Simulation summary

| Formula | Symmetry | System | Method | Remark | Result |
|---|---|---|---|---|---|
| Ag2SnGeBr6 | R3 | neutral H interstitial, 40-atom cell, from the pure elements | GGA-PBEsol | - | energy of formation 1.24 eV |
| Zr3SSe3Te2 | P3m1 | Te-site P (site 1 of 2), 1 in 8 | DFT-LDA | - | electronic DOS in a window of about ±0.4 eV centered on the Fermi energy 0.246 states/eV per atom |
| (100)-oriented YZnGa3 surface | I4mm | 10.4 Å film | r²SCAN | - | average nearest-neighbor distance 2.621 angstrom; z_max − z_min of the slab's atomic positions 8.815 angstrom; minimum interatomic distance 2.379 angstrom |
| MgCd2Hg2S5 | Imm2 | (100) surface, 8.2 Å film | HSEsol | - | calculated bandgap energy 2.06 eV |
| RuPtNi2Al2 | P4mm | (110) surface, 3.9 Å film | r²SCAN+rVV10 | - | γ_surf 2.22 J m-2 |
| Zr6PdBi2 | P31m | neutral vacancy on the Zr sublattice (14-fold site), 27-atom cell | HSE | - | electronic DOS in a window of about ±0.4 eV centered on the Fermi energy 0.617 states/eV per atom |
| CoNi2Al4 | R-3m | Ni-site Au, 1 in 8 | HSE | - | electronic DOS in a window of about ±0.4 eV centered on the Fermi energy 0.190 states/eV per atom |
| AlAsSe3 | C2/m | - | GW (G₀W₀@r²SCAN) | - | calculated largest gap near EF 1.838 eV; calculated highest occupied to lowest unoccupied eigenvalue gap 1.838 eV |
| LiCa2RuO6 | P21/c | neutral vacancy on the Li sublattice, 40-atom cell | HISS | - | total spin moment ms of the cell 3 Bohr magnetons; maximum local spin moment 0.658 Bohr magnetons |
| (10-11)-oriented LiSnAs surface | R-3m | 10.8 Å film | r²SCAN | - | valence band maximum below the vacuum level 3.91 eV |
| Ru2CoCuAl2 | P4/mmm | (110) surface, 8.2 Å film | r²SCAN | - | average nearest-neighbor distance 2.483 angstrom; z_max − z_min of the slab's atomic positions 6.448 angstrom; minimum interatomic distance 2.433 angstrom |
| YNi4Ga6 | P-6m2 | neutral vacancy on the Ga sublattice (12-fold site), 33-atom cell, from the pure elements | PET-OMat-S (machine-learned potential) | - | energy of formation 1.58 eV |
| Sc2IrAg | Fm-3m | (110) surface, 6.9 Å film | HSE12s+SOC | - | calculated bandgap energy 0.00 eV |
| FeCr2O4 | Cmcm | neutral Cr-on-Fe antisite, 42-atom cell, from the pure elements | r²SCAN+rVV10 | doubtful: it includes the strain energy of another functional's geometry | energy of formation -1.01 eV |
| CoNi2Cu2 | P-3m1 | Co-site Mn, 1 in 7 | GGA-PBEsol | - | electronic DOS in a window of about ±0.4 eV centered on the Fermi energy 0.927 states/eV per atom; spin polarisation in the vicinity of the Fermi level -43.96 %; total spin moment ms of the cell 20.19 Bohr magnetons; maximum local spin moment 2.834 Bohr magnetons |
| PtTe | R-3m | Pt-site Ge, 1 in 14 | mBEEF | doubtful: it includes the strain energy of another functional's geometry | ΔE_sub 1.37 eV |